First-principles data

[rVV10] AlAsSiSe (P3m1), uniaxial strain ε = -1% along [11-20]: wavenumber of the lowest-lying optical phonon at the Brillouin zone centre (negative if imaginary) = 66.60 cm-1
[Stillinger-Weber (force field)] ZnCd3Se3Te (Cm): wavenumber of the lowest-lying optical phonon at the Brillouin zone centre (negative if imaginary) = 65.54 cm-1
[PET-OMat-S (machine-learned potential)] half-Heusler NaZnSb (F-43m): wavenumber of the lowest-lying optical phonon at the Brillouin zone centre (negative if imaginary) = 138.2 cm-1
[r2SCAN] Au5Sn (R32), at 10 GPa: wavenumber of the lowest-lying optical phonon at the Brillouin zone centre (negative if imaginary) = 45.55 cm-1
[PBEsol] InPd6Hf (P4/mmm): wavenumber of the lowest-lying optical phonon at the Brillouin zone centre (negative if imaginary) = 96.86 cm-1
[r2SCAN] Al3P2As (P3m1), -0.75% uniaxial strain along [1-100]: wavenumber of the lowest-lying optical phonon at the Brillouin zone centre (negative if imaginary) = 83.46 cm-1, average lattice thermal conductivity at 300 K = 58.95 W/m-K, lattice thermal conductivity perpendicular to the c axis at 300 K = 67.80 W/m-K, κph ∥ c at 300 K = 41.25 W/m-K, directionally averaged lattice thermal conductivity at 300 K without isotope scattering = 58.95 W/m-K
[r2SCAN] hexagonal-diamond Ge (P6_3/mmc), uniaxial strain ε = +2% along [1-100]: wavenumber of the lowest-lying optical phonon at the Brillouin zone centre (negative if imaginary) = 56.38 cm-1
[r2SCAN] Si3C (P-3m1), uniaxial strain ε = +2% along [11-20]: wavenumber of the lowest-lying optical phonon at the Brillouin zone centre (negative if imaginary) = 96.19 cm-1
[PBEsol] MoW2Si2C5 (P3m1): wavenumber of the lowest-lying optical phonon at the Brillouin zone centre (negative if imaginary) = 46.74 cm-1
[PBEsol] Ta3WCN3 (Pm): wavenumber of the lowest-lying optical phonon at the Brillouin zone centre (negative if imaginary) = 157.5 cm-1
[r2SCAN] YInTe2 (Amm2): wavenumber of the lowest-lying optical phonon at the Brillouin zone centre (negative if imaginary) = 35.24 cm-1
[HSE12] Al2CaS4 (P-42m): wavenumber of the lowest-lying optical phonon at the Brillouin zone centre (negative if imaginary) = 101.7 cm-1
[PET-OMat-S (machine-learned potential)] ZnCd6S7 (R3m): wavenumber of the lowest-lying optical phonon at the Brillouin zone centre (negative if imaginary) = 23.48 cm-1
[PBEsol] Ag2TlGaO4 (P-3m1): wavenumber of the lowest-lying optical phonon at the Brillouin zone centre (negative if imaginary) = 22.78 cm-1
[LDA] SrAgAs (P63/mmc): wavenumber of the lowest-lying optical phonon at the Brillouin zone centre (negative if imaginary) = 48.60 cm-1
[r2SCAN] Cu2GeS3 (Imm2), uniaxial strain ε = -2.25% along [010]: wavenumber of the lowest-lying optical phonon at the Brillouin zone centre (negative if imaginary) = 68.19 cm-1